Experiment gives bulk SiO2 (quartz, P3121) a band gap of 9.0 eV (approximate). When a (0001)-oriented alpha-quartz SiO2 surface [P3_121] (9.1 Å film) is calculated with HSE06@PBE, the calculated band gap is 5.54 eV.
We ran GGA-PBE on a (001)-oriented surface of Ru-Pt compound Ru2Pt [Immm] (8.2 Å film) (remark: doubtful: it includes the strain energy of another functional's geometry) and found that its surface formation energy is 3.19 J m⁻².
When a substitutional Ta impurity at the W site (site 2 of 2) in WN (tungsten nitride) [P6_3/mmc] (1 in 16) is calculated with r²SCAN (remark: doubtful), the ΔE_sub is -1.91 eV.
When the (001) surface of rock-salt ZrN [Fm-3m] (4.6 Å film) is calculated with rev-vdW-DF2, the surface formation energy is 1.76 J m⁻².
Experiment gives Pt2Si (I4/mmm) a work function of 5.6 eV (approximate mid-value of reported values). We ran r²SCAN on a (10-10)-oriented hexagonal Pt2Si surface (22.5 Å film) and found that its work function Φ is 5.15 eV.
When a film with its surfaces parallel to the (110) planes of Sc-Ag compound ScAg (about 10 Å thick, with Li for the outermost Sc) is calculated with GGA-PBEsol, the work function Φ is 3.43 eV.
We ran GGA-PBE on a substitutional F impurity at the O site (site 2 of 4) in Ag2PdP2O7 [C2/c] (1 in 14) (remark: doubtful) and found that its ΔE_sub is 1.29 eV.
We ran HSE on a 2D form of WS2 (tungsten sulfide) and found that its conduction band minimum below the vacuum level is 3.61 eV.
When WRu3O8 (tungsten ruthenium oxide) [P2/m] is calculated with PET-OMat-S (machine-learned potential), the volume per atom is 11.0 Å^3/atom.
When a (010)-oriented CuGaSSe surface [Cc] (3.9 Å film) is calculated with DFT-LDA (remark: doubtful: it includes the strain energy of another functional's geometry), the surface formation energy is 0.50 J m⁻².
When a (010)-oriented surface of SnS (tin sulfide) [Pnma] (8.1 Å film) is calculated with PET-MAD-S 1.6 (machine-learned potential), the surface formation energy is 0.41 J m⁻².
We ran LAK on a (001)-oriented orthorhombic Ag2SO4 surface (15.3 Å film) (remark: doubtful: it includes the strain energy of another functional's geometry) and found that its surface formation energy is 0.56 J m⁻².
We ran GGA-PBE on a film with its surfaces parallel to the (11-20) planes of InAlN2 (indium aluminum nitride) (about 8 Å thick (on the ordered crystal's own axes), with Sc for the outermost In) and found that its ionization potential (IP) is 4.04 eV.
We ran r²SCAN on the (10-10) surface of TiCoSi [P-62m] (20.9 Å film) and found that its calculated band gap is 0.00 eV.
We ran PET-OMAD-S (machine-learned potential) on KNa [Pm-3m] and found that its volume per atom is 52.4 Å^3/atom.
We ran GGA-PBEsol on the Fe-Ni compound Fe4Ni [C2/m] and found that its volume per atom is 10.9 Å^3/atom.